DFT results

- α-cristobalite SiO2(101) slab with single (Q3) silanols at a coverage of 4.9 nm⁻², C atom (bonded to 3 C and Sc; one of 2 alike) of intact adsorbed Sc(MeCp)3, coverage 0.61 per nm²: HSE06 ΔSCF on r²SCAN+rVV10 geometries (remark: its lab check passed, but had no case like this; partly dissociated, with a bond stretched by over 18%) core-level C 1s binding energy (from the vacuum level of the adsorbate-free surface, calibrated to one measured line) 289.46 eV
- (0001)-oriented β-Si3N4 with surface concentrations of 6.0 × 10¹⁴ NH2/cm² and 6.0 × 10¹⁴ NH/cm², C atom (in a molecule with no bond to the surface; bonded to 3 H and C; one of 6 alike) of intact adsorbed 2,2,6,6-tetramethyl-3,5-heptanedione (enol), coverage 0.67 per nm²: r²SCAN ΔSCF on r²SCAN+rVV10 geometries (remark: its lab check passed, but had no case like this) core-level C 1s binding energy (from the vacuum level of the adsorbate-free surface, calibrated to one measured line) 289.20 eV